According to transition-state theory on RPBE with PBEsol's prefactor, a single Mg adatom at a densely packed step edge of Nb(110) (remark: the same calculation in r2SCAN+rVV10 missed its lab check on barriers; the slab's magnetism may be an artefact; only a scale, as the barrier is under 3 kT) has a k_terrace per path for hopping (T = 100 °C) of 1.5e+11 s⁻¹, a k_terrace per path for hopping (T = 250 °C) of 3e+11 s⁻¹ and a k_terrace per path for hopping (T = 400 °C) of 4.4e+11 s⁻¹.
At the transition-state theory on RPBE with PBEsol's prefactor level, a single Nb adatom at a densely packed step edge of V(110) (remark: the same calculation in r2SCAN+rVV10 missed its lab check on barriers) shows a k_terrace per path for hopping (T = 25 °C) of 6.5e+09 s⁻¹, a k_terrace per path for hopping (T = 100 °C) of 2e+10 s⁻¹ and a k_terrace per path for hopping (T = 250 °C) of 7.5e+10 s⁻¹.